{"formula": "B2NP", "sg": "P3m1", "case": "(11-20) surface, 8.6 Å film", "xc": "PBE", "electron affinity [eV]": 3.9}
{"formula": "InAlAsSb(11-20) surface", "sg": "R3m", "case": "4.4 Å slab", "xc": "PBEsol", "electron affinity [eV]": 3.7}
{"formula": "α-PbO", "sg": "P4/nmm", "xc": "HSE03", "theoretical band gap [eV]": 1.8, "observed": "band gap 1.9 eV (litharge (α, tetragonal))"}
{"formula": "CaCo2P2(100) surface", "sg": "I4/mmm", "case": "5.8 Å slab", "xc": "revPBE", "net moment [μB per atom]": 0.0}
{"formula": "WTeSe", "sg": "Pm", "case": "sheet, 1 layer", "xc": "PBE", "remark": "doubtful", "electron affinity [eV]": 4.5}
{"formula": "rhombohedral antimony", "sg": "R-3m", "case": "substitutional germanium, substituted fraction x = 1/32", "xc": "r2SCAN", "lattice constant a [Å]": 4.304, "lattice constant c [Å]": 11.69, "mean distance from the doped site to its 6 nearest neighbours [Å]": 3.072, "change in volume per atom [%]": -0.688}
{"formula": "GeBi2I2", "sg": "R-3m", "case": "nanosheet, 1-layer-thick film", "xc": "LDA", "energy of formation [eV per atom]": -0.3}
{"formula": "Mg3Cd", "case": "(111) film, about 8 Å thick, with Ag for the outermost Cd", "xc": "LDA", "remark": "doubtful", "density of states within about 0.2 eV of the Fermi level [states/eV per atom]": 0.560}
{"formula": "InGaPAs(010) surface", "sg": "Pm", "case": "10.2 Å slab", "xc": "PBEsol", "electron affinity [eV]": 4.1}
{"formula": "NbWS2TeSe", "case": "nanosheet", "xc": "MACE-MPA-0 (machine-learned potential)", "energy of mixing from NbWS2Se2 and NbWS2Te2 as such sheets [meV/atom]": -9.734}
{"formula": "InAl3O6", "sg": "Cm", "case": "neutral Al vacancy (site 1 of 3), 30-atom cell", "xc": "PBEsol", "theoretical widest gap near the Fermi level [eV]": 2.752, "theoretical gap between filled and empty levels [eV]": 0.000}
{"formula": "Mn6Ga2CN", "sg": "P4/mmm", "case": "copper on the manganese site (next to 2 N), doped with 16.7% copper", "xc": "r2SCAN", "density of states within about 0.4 eV of the Fermi level [states/eV per atom]": 0.518, "spin polarisation near the Fermi level [%]": -27.37, "net spin moment of the cell [μB]": 14.2, "largest spin moment on one atom [μB]": 3.074}